First-principles data

Compound & Space group & Case & Functional & Remark & Formation enthalpy [eV] \\
\hline
BaPt4In & F-43m & neutral Ba vacancy, 24-atom cell, from the pure elements & rMS-RPBEl & doubtful: it includes the strain energy of another functional's geometry & 2.01 \\
AsGa₈P₆Sb & No. 38 & point defect Ga_{P}⁰ (site 3 of 3), 32-atom cell, chemical potentials of the pure elements & HSE & doubtful: it includes the strain energy of another functional's geometry & 2.52 \\
Zr2PdNi3In2 & P-4m2 & neutral Zr-on-In antisite, 32-atom cell, from the pure elements & GGA-PBEsol & - & 0.38 \\
CsI₄In₂K & No. 10 & point defect K_{In}⁰ (site 2 of 2), 32-atom cell, chemical potentials of the pure elements & GGA-PBEsol & - & -2.23 \\
HgSe₂Tl₂ & No. 14 & point defect Se_{Hg}⁰, 30-atom cell, chemical potentials of the pure elements & LDA & doubtful: it includes the strain energy of another functional's geometry & 1.22 \\
Ta2NbW5 & Pmm2 & neutral W-on-Nb antisite, 32-atom cell, from the pure elements & r²SCAN & - & 0.06 \\
Y6VO12 & R-3 & neutral Li interstitial, 38-atom cell, from the pure elements & r2SCAN+rVV10 & - & -3.41 \\
AlHLiO₅P & No. 2 & point defect Va_{Al}⁰ (site 1 of 2), 36-atom cell, chemical potentials of the pure elements & MACE-MPA-0 (machine-learned potential) & - & 12.45 \\
Fe₂MgPd₉ & No. 123 & point defect Pd_{Mg}⁰, 48-atom cell, chemical potentials of the pure elements & MACE-MPA-0 (machine-learned potential) & - & 1.82 \\
Ga2SSe2 & Cc & neutral Se vacancy (site 1 of 2), 30-atom cell, from the pure elements & LDA & doubtful: it includes the strain energy of another functional's geometry & 2.76 \\
Nb₁₄SbTa & No. 123 & point defect Va_{Nb}⁰ (site 5 of 5), 32-atom cell, chemical potentials of the pure elements & AM05 & doubtful: it includes the strain energy of another functional's geometry & 3.07 \\
Cl₆CsInK₂ & No. 146 & point defect K_{Cs}⁰, 40-atom cell, chemical potentials of the pure elements & HSE & - & 0.13 \\
Ag₂In & No. 62 & point defect In_{Ag}⁰ (site 1 of 2), Ag-rich case, periodic cell with 24 atoms & HSE & doubtful: it includes the strain energy of another functional's geometry & 0.72 \\
Cu₂GeTe₄Tl₂ & No. 42 & point defect Va_{Te}⁰ (site 2 of 2), 36-atom cell, chemical potentials of the pure elements & SOGGA & doubtful: it includes the strain energy of another functional's geometry & 1.42 \\
Ir₇W & No. 225 & point defect W_{Ir}⁰ (next to 12 Ir), W-rich case, periodic cell with 32 atoms & LAK & doubtful: it includes the strain energy of another functional's geometry & -1.25 \\
AsPd₁₄Zn & No. 38 & point defect Va_{Pd}⁰ (site 6 of 7), 32-atom cell, chemical potentials of the pure elements & r²SCAN & - & 0.92 \\
MoPRh & No. 62 & point defect P_{Rh}⁰, 24-atom cell, chemical potentials of the pure elements & r²SCAN & - & 3.56 \\
PbSn4S5 & I4 & neutral S-on-Sn antisite, 30-atom cell, from the pure elements & optB88-vdW & doubtful: it includes the strain energy of another functional's geometry & 1.93 \\
C₃Ge₄Si₅ & No. 156 & point defect Va_{Si}⁰ (site 2 of 5), 48-atom cell, chemical potentials of the pure elements & GGA-PBEsol & - & 3.44 \\
Ca₄ScTe₈Y₃ & No. 166 & point defect Ca_{Te}⁰ (next to 3 Ca, 1 Sc and 2 Y), 32-atom cell, chemical potentials of the pure elements & PET-MAD-S 1.6 (machine-learned potential) & - & 5.01 \\
C₅HfZr₅ & No. 2 & point defect Va_{Zr}⁰ (site 3 of 3), 33-atom cell, chemical potentials of the pure elements & r²SCAN & - & 6.50 \\
CsLiMgS₂ & No. 119 & point defect Csᵢ⁰, 25-atom cell, chemical potentials of the pure elements & HSE & doubtful: it includes the strain energy of another functional's geometry & 3.76 \\
MgO₆Sc₂V & No. 1 & point defect Arᵢ⁰, 30-atom cell, chemical potentials of the pure elements & r²SCAN & - & 6.67 \\
NbO₈Ti₂W & No. 35 & point defect Va_{Ti}⁰ (site 1 of 2), 24-atom cell, chemical potentials of the pure elements & GGA-PBEsol & - & 3.51 \\